First-principles data

barium bromide in Fm-3m, No. 225, using the BaCl2 cell parameters; GW (G0W0@PBE); computed smallest direct gap 6.898 eV
SnHfSr2O6 in I4/m, No. 87, using the Sr2TiSnO6 cell parameters; GGA-PBEsol; computed smallest direct gap 4.947 eV
ordered Cd0.2Mg0.8Se in I-4m2, No. 119; HSE; computed smallest direct gap 2.918 eV
rutile GeO2 in P42/mnm, +2.25% shear strain between [100] and [001]; GGA-PBEsol; computed smallest direct gap 1.569 eV [lab value: unstrained GeO2 (rutile, P42/mnm): band gap 4.68 eV]